Task: estimate the HISS + one-dimensional multiphonon theory with HSE06 coupling result for a Hg_Al center in alpha-Al₂O₃ (total magnetization (μB): 2 for q = +1, 1 for q = 0) (remark: such values missed their lab check badly, and real capture can be far faster).
Answer: σ_p(T = 300 K) for direct multiphonon capture of a hole at a defect of charge 0 3.4e-18 cm²

Q: What does DD-r2SCAN + one-dimensional multiphonon theory with HSE06 coupling give for a P_Al center in wurtzite AlN (No. 186) (total magnetization (μB): 1 for q = -3, 0 for q = -4) (remark: one charge is never the lowest (negative U); an unsure charge correction; the repulsion is overstated; such values missed their lab check badly, and real capture can be far faster)?
A: The σ_n (direct multiphonon, 300 K, q = -3) is 1.6e-23 cm².

Task: estimate the HISS + one-dimensional multiphonon theory with HSE06 coupling result for the V_In-Mg_Zn complex in ZnGaInO₄ (No. 10) (ordered-cation cell, In site, coordination number 6 (O), d_avg = 2.19 Å, M = 2 μB (q = -1), M = 1 μB (q = -2)) (remark: the same atoms are lower as another defect; from an extrapolated curve; near or past the s-wave limit, so it only shows fast capture; such values missed their lab check badly, and real capture can be far faster).
Answer: σ_p(T = 300 K) for direct multiphonon capture of a hole at a defect of charge -2 3.3e-14 cm²

Task: estimate the DD-r2SCAN + one-dimensional multiphonon theory with HSE06 coupling result for the Ca_Ga-B_Ga complex in wurtzite GaN (total magnetization (μB): 2 for q = +1, 1 for q = 0) (remark: the same atoms are lower as another defect; from an extrapolated curve; such values missed their lab check badly, and real capture can be far faster).
Answer: σ_p(T = 300 K) for direct multiphonon capture of a hole at a defect of charge 0 2.5e-14 cm²

Q: What does HSE06 + one-dimensional multiphonon theory give for a Na_Ga center in monoclinic Ga₂O₃ (6-fold O-coordinated Ga site, mean distance 2.00 Å, total magnetic moment 2 μB for q = +2 and 1 μB for q = +1) (remark: the host also self-traps holes; the repulsion is overstated; such values missed their lab check badly, and real capture can be far faster)?
A: The σ_p(T = 300 K) for direct multiphonon capture of a hole at a defect of charge +1 is 6.2e-21 cm², the σ_p(T = 150 K) for direct multiphonon capture of a hole at a defect of charge +1 is 1.3e-22 cm², the σ_p(T = 450 K) for direct multiphonon capture of a hole at a defect of charge +1 is 4.1e-20 cm², the hole capture coefficient C_p at 300 K by direct multiphonon capture, initial charge state +1 is 3.7e-14 cm³/s and the local Arrhenius activation energy of the cross-section for capturing a hole at charge +1, near 300 K is 0.13 eV.

Task: estimate the HISS + one-dimensional multiphonon theory with HSE06 coupling result for the V_N-B_Si complex in β-Si₃N₄ (3-fold Si-coordinated N site, mean distance 1.73 Å, total magnetic moment 1 μB for q = +1 and 0 μB for q = 0) (remark: one charge is never the lowest (negative U); such values missed their lab check badly, and real capture can be far faster).
Answer: σ_p(T = 300 K) for direct multiphonon capture of a hole at a defect of charge 0 4.6e-16 cm²

Task: estimate the HISS + one-dimensional multiphonon theory with HSE06 coupling result for a N_O center in o-HfO₂ (No. 29) (3-fold Hf-coordinated O site, mean distance 2.10 Å, total magnetic moment 0 μB for q = +3 and 1 μB for q = +2) (remark: it has rearranged away from the named sites; a lower electronic state was found; the carrier changes its orbital on the way; one vibration describes it poorly; from an extrapolated curve; near or past the s-wave limit, so it only shows fast capture; such values missed their lab check badly, and real capture can be far faster).
Answer: σ_n (direct multiphonon, 300 K, q = +3) 5.9e-13 cm²

Q: What does HSE06 + one-dimensional multiphonon theory give for the V_As-Be_Ga complex in zinc-blende GaAs (No. 216) (total magnetization (μB): 0 for q = +2, 1 for q = +1) (remark: one charge is never the lowest (negative U); from an extrapolated curve; such values missed their lab check badly, and real capture can be far faster)?
A: The σ_p(T = 300 K) for direct multiphonon capture of a hole at a defect of charge +1 is 2.5e-16 cm², the σ_p(T = 150 K) for direct multiphonon capture of a hole at a defect of charge +1 is 2.1e-16 cm², the σ_p(T = 450 K) for direct multiphonon capture of a hole at a defect of charge +1 is 2.4e-16 cm², the hole capture coefficient C_p at 300 K by direct multiphonon capture, initial charge state +1 is 3.8e-09 cm³/s and the local Arrhenius activation energy of the cross-section for capturing a hole at charge +1, near 300 K is 0.00 eV.

Q: What does HSE06 + one-dimensional multiphonon theory give for a Ni_B center in c-BN (total magnetization (μB): 3 for q = 0, 2 for q = -1) (remark: other routes probably dominate; such values missed their lab check badly, and real capture can be far faster)?
A: The σ_p(T = 300 K) for direct multiphonon capture of a hole at a defect of charge -1 is 1.7e-24 cm², the σ_p(T = 150 K) for direct multiphonon capture of a hole at a defect of charge -1 is 2.5e-24 cm², the σ_p(T = 450 K) for direct multiphonon capture of a hole at a defect of charge -1 is 2.5e-24 cm², the hole capture coefficient C_p at 300 K by direct multiphonon capture, initial charge state -1 is 2e-17 cm³/s and the local Arrhenius activation energy of the cross-section for capturing a hole at charge -1, near 300 K is 0.00 eV.

Task: estimate the DD-r2SCAN + one-dimensional multiphonon theory with HSE06 coupling result for a Sb_La center in A-type La₂O₃ (total magnetization (μB): 0 for q = +2, 1 for q = +1, metastable minimum for q = +2) (remark: one charge is never the lowest (negative U); from an extrapolated curve; other routes probably dominate; such values missed their lab check badly, and real capture can be far faster).
Answer: σ_n (direct multiphonon, 300 K, q = +2) 1.5e-21 cm²

Task: estimate the HISS + one-dimensional multiphonon theory with HSE06 coupling result for a Nᵢ center in monoclinic ZrO₂ (No. 14) (total magnetization (μB): 0 for q = -1, 1 for q = -2) (remark: a lower electronic state was found; one charge is never the lowest (negative U); one vibration describes it poorly; the carrier changes its orbital on the way; the host also self-traps holes; other routes probably dominate; such values missed their lab check badly, and real capture can be far faster).
Answer: σ_p(T = 300 K) for direct multiphonon capture of a hole at a defect of charge -2 1.1e-23 cm²

Task: estimate the DD-r2SCAN + one-dimensional multiphonon theory with HSE06 coupling result for a Ti_Ga center in CuAu-I ordered GaInAs₂ (total magnetization (μB): 0 for q = +1, 1 for q = 0) (remark: other routes probably dominate; such values missed their lab check badly, and real capture can be far faster).
Answer: σ_n (direct multiphonon, 300 K, q = +1) 4.8e-17 cm² and σ_p(T = 300 K) for direct multiphonon capture of a hole at a defect of charge 0 1.6e-19 cm²